Simulation summary

## α-cristobalite SiO2(101) surface with 4.9 single silanol groups per nm², band of the Si-O stretch of OH bonded to Si (mixed with the motion of the slab's own bonds; one mode per cell) at the reacting site after the step O-HfCl3* + H2Se → O-HfCl2(SeH)* + HCl (earlier: HfCl4 binds at O-H and loses Cl as HCl), 1.6 nm² surface cell
PBEsol results
remark: not checked against measurements; the product may have lower forms
infrared intensity (per cell, field normal to the surface): 43 km/mol

## bare amorphous InGaZnO4, band of the Ga-O stretch of O bonded to Al and Ga (mixed with the Al-O stretch of O bonded to Al and Ga; one mode per cell) at the reacting site after the step AlMe2* → AlMe* + Me* (earlier: AlMe3 monomer dissociates at its bond to Me), 1.2 nm² cell
PBEsol results
remark: not checked against measurements; one small patch, and a learned potential made the glass; the product may have lower forms
infrared intensity (per cell, field normal to the surface): 4.8 km/mol

## β-Si3N4(10-10) with 4.5 NH2/nm² and 4.5 NH/nm², band of the bend of NH bonded to two Si (5 modes per cell) at the reacting site before the step N-H* + HfCl4 → N-HfCl3* + HCl, 1.3 nm² surface cell
PBEsol results
remark: not checked against measurements
infrared intensity (per cell, field normal to the surface): 1.9 km/mol

## otherwise H-covered Si(111), band of the wag of SiH2 bonded to two Si (one mode per cell) at the reacting site after the step Si2H6(g) → Si2H5* + H* (at two neighbouring top atoms (bare Si and bare Si)), 1.2 nm² cell
PBEsol results
remark: not checked against measurements; the product may have lower forms
infrared intensity (per cell, field normal to the surface): 57 km/mol